Ag4CuF5 [#87], (310) surface, top layer F, then F and Ag by DFT-r2SCAN -> perpendicular relaxation of the outermost fluorine atoms away from the slab's central plane -0.26 angstrom
Pd3Se2 [R32], (10-11) surface, ending in PdSe over Pd by DFT-r2SCAN -> perpendicular relaxation of the outermost palladium atoms away from the slab's central plane -0.13 angstrom, perpendicular relaxation of the outermost selenium atoms away from the slab's central plane 0.03 angstrom
ordered In0.25Ga1.75O3 [#2], (100) surface, top layer O, then Ga, O and Ga by DFT-r2SCAN -> perpendicular relaxation of the outermost oxygen atoms away from the slab's central plane 0.06 angstrom
Nb5Ge [#65], (001) surface, top layer a half-occupied layer of Nb2Ge, then 3 Nb by DFT-r2SCAN -> perpendicular relaxation of the outermost germanium atoms away from the slab's central plane -0.07 angstrom
Y5AgTe4 [#87], (110) surface, top layer Te, then Y by r²SCAN+rVV10 -> perpendicular relaxation of the outermost tellurium atoms away from the slab's central plane 0.19 angstrom
CaAu3Ga [Pa-3], (111) surface, ending in 3 Au over 3 Ca by DFT-r2SCAN -> perpendicular relaxation of the outermost gold atoms away from the slab's central plane -0.38 angstrom
CaAgSb [#186], (10-10) surface, top layer a half-occupied layer of Ca, then AgSb by r²SCAN+rVV10 -> perpendicular relaxation of the outermost calcium atoms away from the slab's central plane -0.45 angstrom
LaCoSb2 [#129], (100) surface, top layer LaCoSb2, then LaCoSb2 by DFT-r2SCAN -> perpendicular relaxation of the outermost cobalt atoms away from the slab's central plane -0.26 angstrom, perpendicular relaxation of the outermost lanthanum atoms away from the slab's central plane -0.10 angstrom
BiSbTe3 [#11], (100) surface, top layer Te, then SbTe by r²SCAN+rVV10 -> perpendicular relaxation of the outermost tellurium atoms away from the slab's central plane 0.10 angstrom
Sr5Zr3F22 [P21212], (010) surface, ending in F (out of 4 F) over SrZrF, 3 F (out of 4 F), 5 F, F, Sr3Zr, F, 5 F, 4 F, SrZrF, SrZrF, 4 F and 5 F by DFT-r2SCAN -> perpendicular relaxation of the outermost fluorine atoms away from the slab's central plane 0.40 angstrom
Ir3Si4 [#62], (001) surface, top layer Si, then Ir (out of IrSi), a half-occupied layer of Ir, Si, Si, Si (out of IrSi), Ir and Si by DFT-r2SCAN -> perpendicular relaxation of the outermost silicon atoms away from the slab's central plane -0.31 angstrom
YRh2Ge2 [#139], (103) surface, top layer Rh, then Ge by DFT-r2SCAN -> perpendicular relaxation of the outermost rhodium atoms away from the slab's central plane -0.37 angstrom